First-principles data

With r²SCAN, we obtain for an O atom (bonded to 2 Ga and 1 Zn; 3.85 Å from the defect) at interstitial H (charge +1; as a hydroxyl; nearest metals Ga at 2.4 Å, In at 2.6 Å, Zn at 2.7 Å, Ga at 2.9 Å and Zn at 3.4 Å) in low-density amorphous InGaZnO4 (5.24 g/cm³) (remark: such values missed their lab check; a learned potential made the glass) a quadrupole coupling C_Q of ¹⁷O of 5.48 MHz and a field-gradient asymmetry η of 0.65.
With ωB97M-V/SMD//B3LYP-D4, we obtain for the aqueous reaction HfF3-OSi(OH)3 + H3PO4 (Hf–O cleavage, Hf silicate cluster model) (3 additional explicit water molecules, 1 M etchant, pathway in which the metal first binds the incoming group) (remark: this method missed its lab check; includes the metal's uptake of water; the metal may hold too few waters; forms with a further bridge, which can be much lower, were left out) an electronic energy of the first transition state relative to the separated reactants (Hf-O forms) of -122.7 kJ/mol.
Calculations on a PtSe2-supported ZrSSe layer (Se-Zr-S upward) in AbC BaC registry (stacking order: bottom → top, anions: uppercase, in-plane lattices: strained to match) with r²SCAN+rVV10 (remark: not checked against measurements) yield an energy relative to AbC AcB stacking of -16.36 meV per unit cell, an interlayer spacing between the facing atomic planes of 3.086 Å, an electrostatic potential step (vacuum above minus below) of 24.5 mV, an interlayer shear mode of rigid layers of 16.5 cm-1, an interlayer breathing mode of rigid layers of 31.0 cm-1 and an electron transfer from the lower layer to the upper of 0.77 ×10¹² cm⁻².
Calculations on gaseous SiMe2Et (name: ethyldimethylsilicon) with G0W0@ωB97X-D3(BJ)//ωB97X-D3(BJ) (remark: not checked against measurements) yield a binding energy of occupied level 1 (counted from the highest, with levels of like energy grouped) of 7.5 eV, a binding energy of occupied level 2 (counted from the highest, with levels of like energy grouped) of 10.5 eV, a binding energy of occupied level 3 (counted from the highest, with levels of like energy grouped) of 11.0 eV, a binding energy of occupied level 4 (counted from the highest, with levels of like energy grouped) of 12.6 eV, a binding energy of occupied level 5 (counted from the highest, with levels of like energy grouped) of 13.0 eV and a binding energy of occupied level 6 (counted from the highest, with levels of like energy grouped) of 13.8 eV.
Calculations on a surface P atom (bonded to 3 In, and to F of the adsorbate; 0.5 Å below the adsorbate-free surface's top heavy atom) beside reacted SF6 (split into F3S (with no bond to the surface), 2 × F (on In) and F (on P)) on pristine InP(110) (θ = 0.68 nm⁻²) with r²SCAN+rVV10 (remark: other products may be lower) yield a shortest bond length P-In of 2.54 Å, a longest bond length P-In of 2.59 Å and a bond length P-F (to the adsorbate) of 1.63 Å.
Calculations on the dissociation of adsorbed CH3OH to adsorbed CH3O and H on Ir(111) with 3.1 preadsorbed acetylacetonate ligands per nm² (1.61 nm² cell, acac: acetylacetonate) with r²SCAN+rVV10//rev-vdW-DF2 (remark: the same calculation in rev-vdW-DF2 missed its lab check on clean surfaces' barriers; the layer has a lower arrangement that the search missed; the layer rearranges into a higher form than its reference, and a lower one may exist; the search may have missed a lower arrangement of the layer; it binds differently on the clean surface; the clean surface's cell may differ in width) yield an energy of the transition state less that on the clean surface, both relative to the gas of 0.45 eV.
With HSE, we obtain for a pair made of a vacant Zr site and W at the Hf position in ordered Hf0.5Zr0.5O2 (space group Pc) (polar orthorhombic phase, Hf and Zr in alternate (001) planes, charge -1, spin 1/2, about C1 symmetry, nucleus: Zr with 7 O at 2.04 to 2.31 Å, 3.22 Å from the atom with the most spin) (remark: this charge is never the stable one; the isotropic part lacks core polarization) an axial ⁹¹Zr hyperfine coupling b (A∥ = a + 2b) of -0.15 MHz.
With rev-vdW-DF2, we obtain for the reaction SiH2Cl2* → SiHCl2* + H* on Si-terminated IrSi(011) (axes b < a < c) precovered with 2.5 CH2CHCH2 per nm² (supercell area of 1.57 nm²) (remark: this method missed its lab check on clean surfaces' barriers) an activation barrier from the adsorbed reactant of 0.72 eV, a reverse activation barrier from the separately adsorbed products of 2.20 eV, an energy of the transition state relative to the gas-phase reactant of 0.35 eV and an energy of the transition state less that on the clean surface, both relative to the gas of 0.75 eV.
Calculations on vacancy-compensated La-doped Hf0.5Zr0.5O2 in the antipolar Pbca structure, 12.5% La on cation sites, 3.12% V_O on O sites (lattice-matched to the polar phase's (111) plane under -2% biaxial strain, own minimum-energy orientation, cation disorder from a single Hf14Zr14La4O62 SQS) with r²SCAN+rVV10 yield an effective coordination number of O of 3.2 and a mean bond length of O of 2.134 Å.
With HSE, we obtain for Cr on Al's site in wurtzite AlN (space group P63mc) (charge -2, spin 5/2, about C3v symmetry, nucleus: Al with 4 N at 1.88 to 1.89 Å, 5.1 Å from the atom with the most spin) (remark: the isotropic part lacks core polarization) a principal ²⁷Al hyperfine value (smallest in size) of 2.29 MHz, a principal ²⁷Al hyperfine value (middle in size) of 2.29 MHz and a principal ²⁷Al hyperfine value (largest in size) of 3.09 MHz.
With rev-vdW-DF2//r²SCAN+rVV10, we obtain for the etch step (*NH)(*O)2SiF + HCl(g) → (*NH)(*O)SiClF + *OH (HCl breaking the Si-O back bond; NH in place of one of the site's O neighbours) on α-cristobalite SiO2(101) with 4.9 single silanols per nm² (1.63 nm² cell) (remark: r2SCAN+rVV10 missed its lab check on barriers) an activation barrier (from the adsorbed state) of 1.43 eV, a transition-state energy (relative to the separated reactants) of 1.10 eV and a reverse barrier of 0.29 eV.
With PBE0-D3(BJ)/SMD//B3LYP-D4 with no outer waters, we obtain for the aqueous conversion of [VO(C3H2O4)(H2O)3] (distorted octahedral, doublet, ligand bound by 2 carboxyl O) to [VO(C3H2O4)(H2O)2] (square pyramidal, doublet, ligand bound by 2 carboxyl O) (balanced by liquid water; ligand, in any protonation state: malonate) (remark: not checked against measurements) a standard Gibbs energy change at 25 °C of -2.5 kJ/mol.
With HSE06 on r²SCAN geometries, we obtain for an O atom (bonded to 3 Ga; 2.71 Å from the defect) at interstitial H (charge -1; as H on metal; nearest metals Ga at 1.6 Å, Ga at 2.7 Å, Ga at 3.2 Å, Ga at 3.2 Å and Zn at 3.4 Å) in amorphous oxide of Ga and Zn in the atomic ratio 5:1 (remark: such values missed their lab check; a learned potential made the glass; usually not the lowest form at this charge; includes a lasting rearrangement of the glass) a quadrupole coupling C_Q of ¹⁷O of 5.53 MHz.
With RPBE-D3//r²SCAN+rVV10, we obtain for SF6 on the OH/H-terminated Si0.5Ge0.5(100) surface (OH on each dimer's Si, H on its Ge, on alternate sides of the row) (associative (non-dissociative) adsorption at 0.82 nm⁻²) (remark: not checked against measurements; one random arrangement of the alloy; at best metastable, as a reacted form is lower in r2SCAN+rVV10) an adsorption energy (negative if bound) of -0.18 eV.
Calculations on N in an interstitial position in cubic indium sesquioxide (charge +2, spin 1/2, about C1 symmetry, nucleus: In with 5 O at 2.09 to 2.23 Å and 1 N at 2.29 Å, 2.29 Å from the atom with the most spin) with r²SCAN on HSE06 geometries yield a quadrupole coupling eQVzz/h of ¹¹⁵In of 121 MHz and a net spin on the atom (in its Voronoi cell) of 0.004 electrons.
Calculations on a Zn atom (neighbours O at 1.90, 1.91, 1.98 and 2.06 Å; nearest metal Ga at 2.87 Å; 2.47 Å from the defect) at an O vacancy (charge +2; the missing O was bonded to 1 In and 3 Zn; nearest metals Zn at 2.0 Å, Zn at 2.0 Å, In at 2.4 Å, Zn at 2.5 Å and Zn at 2.9 Å) in In-Ga-Zn oxide (amorphous, 1:3:6 metal atomic ratio) with HSE06 ΔSCF on r²SCAN geometries (remark: not checked against measurements; a learned potential made the glass; without the cell's charged background, about 0.2 eV higher per unit of positive charge) yield a core-level Zn 2p binding-energy shift (relative to its element's mean in the defect-free film) of 0.30 eV.
With r²SCAN, we obtain for cleavage fracture on (111) planes in Ir3Ta (space group Pm-3m) (AuCu₃-type structure, d = 2.25 Å at the cleavage plane, both halves Ir+Ta-terminated) a traction (at a rigid opening of 1.05 Å) of 31.3 GPa, a traction (at a rigid opening of 1.4 Å) of 20.7 GPa, a traction (at a rigid opening of 1.9 Å) of 10.5 GPa, a traction (at a rigid opening of 2.6 Å) of 3.65 GPa and a traction (at a rigid opening of 3.6 Å) of 0.80 GPa.
Calculations on a Si dangling bond (backed by three Si, a centre of the Pb family) near the interface of SiO2 on Si(001) (model 2) (1.1 Å into the Si from interface 1, total charge -1, reaction: Si-H → H in one of that atom's back bonds) with r²SCAN + harmonic transition-state theory (remark: one path at one site in one model; a carrier stays in the bands, so the reacting atoms have another charge; only H's modes are counted, with one too many at the saddle; no tunnelling; the same calculation in HSE06 missed its lab check) yield a kinetic isotope effect on the forward rate, hydrogen over deuterium (at 125 °C) of 1.2, a kinetic isotope effect on the forward rate, hydrogen over deuterium (at 400 °C) of 1.1, a kinetic isotope effect on the reverse rate, hydrogen over deuterium (at 125 °C) of 0.9 and a kinetic isotope effect on the reverse rate, hydrogen over deuterium (at 400 °C) of 1.0.
With ωB97X-D3(BJ), we obtain for the gas-phase oxidative addition TaHCp2 + PH3 → TaH2(PH2)Cp2 a reaction entropy at 298 K and 1 bar of -177.7 J/(mol K) and a zero-point contribution to the reaction enthalpy of 16.8 kJ/mol.
With rev-vdW-DF2, we obtain for the band of the As-H stretch of AsH2 bonded to Si (the lower in wavenumber of 2 such; one mode per cell) at the reacting site after the step AsH3(g) → AsH2* + H* (at the two atoms of one dimer (bare Si and bare Ge)) on pristine Si(001)(2×1) (2.4 nm² surface cell) (remark: not checked against measurements; the product may have lower forms) an infrared intensity (per cell, field normal to the surface) of 0.8 km/mol.
With rev-vdW-DF2, we obtain for CCCCC adsorbed on Al/Cu-terminated η2-CuAl(001) (axes b < c < a) a shortest bond from adsorbate C to surface Al of 2.06 Å and a longest C-C bond length within the adsorbate of 1.35 Å.
Calculations on La on Hf's site in HfSiO4 (space group I41/amd) (charge 0, spin 1/2, about C1 symmetry, nucleus: La with 8 O at 2.30 to 2.48 Å, part of the defect, 4.85 Å from the atom with the most spin) with HSE (remark: the defect's images may have set the spin's place; the isotropic part lacks core polarization) yield an isotropic ¹³⁹La hyperfine coupling a of 12.2 MHz and an axial ¹³⁹La hyperfine coupling b (A∥ = a + 2b) of 8.00 MHz.
Calculations on the band of the N-H stretch of hydrogen-bonded NH2 bonded to Hf and Si (the lower in wavenumber of 2 such; one mode per cell) at the reacting site after the step N-HfCl(NH2)2* + NH3 → N-Hf(NH2)3* + HCl (earlier: HfCl4 binds at N-H and loses Cl as HCl, then NH3 replaces the grafted group's Cl with NH2, releasing HCl (twice)) on β-Si3N4(0001) (NH2: 6.0 nm⁻², NH: 6.0 nm⁻²) (1.5 nm² surface cell) with GGA-PBEsol (remark: not checked against measurements; the product may have lower forms; rough, from few k-points) yield an infrared intensity (per cell, summed over both in-plane directions) of 590 km/mol.
With r²SCAN, we obtain for one impact of a neutral 15 eV Ar atom on WS2 monolayer (incident along the normal, aimed at a point 0.1 Å from the highest W atom, on a line that passes 1.77 Å from S at the top and 1.80 Å from S at the top, slab at 0 K, at the moment of the greatest force on the projectile) (remark: not checked against measurements; one trajectory, not a mean) a potential energy (relative to the slab at rest and the projectile far away) of 9.35 eV.